Formula; Symmetry; Case; Method; Result
Pd3Te8; R-3; -; Eliashberg theory (on r²SCAN's linear response, with PBEsol's spin-orbit correction); "intrinsic coherence length ξ0 (r²SCAN, SOC-corrected where applicable) 237 nm; electron–phonon coupling constant times mean square phonon energy (r2SCAN, including any spin–orbit correction) 80 meV²; logarithmic average phonon frequency ω_log in r2SCAN, including any spin-orbit correction 9.6 meV"
rhombohedral Sn3Sb4; R-3m, #166; spin-orbit: if heavy; Eliashberg theory (on r²SCAN's linear response, with PBEsol's spin-orbit correction); "intrinsic coherence length ξ0 (r²SCAN, SOC-corrected where applicable) 440 nm; r2SCAN pairing gap variation over the Fermi surface, with spin-orbit correction if any 38 %; electron–phonon coupling constant times mean square phonon energy (r2SCAN, including any spin–orbit correction) 59 meV²"
Ta2Nb3Mo2; I4mm; spin-orbit: if heavy; Eliashberg theory (on r²SCAN's linear response, with PBEsol's spin-orbit correction); "intrinsic coherence length ξ0 (r²SCAN, SOC-corrected where applicable) 85 nm; r2SCAN pairing gap variation over the Fermi surface, with spin-orbit correction if any 43 %; electron–phonon coupling constant times mean square phonon energy (r2SCAN, including any spin–orbit correction) 256 meV²"
hexagonal ZrNbHgC; P6_3mc, #186; spin-orbit: if heavy; Eliashberg theory (on r²SCAN's linear response, with PBEsol's spin-orbit correction); "intrinsic coherence length ξ0 (r²SCAN, SOC-corrected where applicable) 609 nm; electron–phonon coupling constant times mean square phonon energy (r2SCAN, including any spin–orbit correction) 394 meV²"
HfZrN2; R-3m; -; Eliashberg theory (on r²SCAN's linear response, with PBEsol's spin-orbit correction); "intrinsic coherence length ξ0 (r²SCAN, SOC-corrected where applicable) 52 nm; electron–phonon coupling constant times mean square phonon energy (r2SCAN, including any spin–orbit correction) 1164 meV²; logarithmic average phonon frequency ω_log in r2SCAN, including any spin-orbit correction 25.8 meV"
InSb-IV; Cmcm, #63; -; Eliashberg theory (on r²SCAN's linear response, with PBEsol's spin-orbit correction); "intrinsic coherence length ξ0 (r²SCAN, SOC-corrected where applicable) 180 nm; electron–phonon coupling constant times mean square phonon energy (r2SCAN, including any spin–orbit correction) 75 meV²; logarithmic average phonon frequency ω_log in r2SCAN, including any spin-orbit correction 6.9 meV"
orthorhombic TiTaSi4; Amm2, #38; spin-orbit: if heavy; Eliashberg theory (on r²SCAN's linear response, with PBEsol's spin-orbit correction); "intrinsic coherence length ξ0 (r²SCAN, SOC-corrected where applicable) 194 nm; r2SCAN pairing gap variation over the Fermi surface, with spin-orbit correction if any 69 %; electron–phonon coupling constant times mean square phonon energy (r2SCAN, including any spin–orbit correction) 497 meV²"
Hf2Ga; I4/mcm; -; Eliashberg theory (on r²SCAN's linear response, with PBEsol's spin-orbit correction); "intrinsic coherence length ξ0 (r²SCAN, SOC-corrected where applicable) 214 nm; product λ⟨ω²⟩ of EPC constant and mean square phonon frequency 116 meV²; logarithmic average phonon frequency ω_log in r2SCAN, including any spin-orbit correction 12.6 meV"
Pb4As3; R-3m; spin-orbit: if heavy; Eliashberg theory (on r²SCAN's linear response, with PBEsol's spin-orbit correction); "intrinsic coherence length ξ0 (r²SCAN, SOC-corrected where applicable) 396 nm; electron–phonon coupling constant times mean square phonon energy (r2SCAN, including any spin–orbit correction) 74 meV²"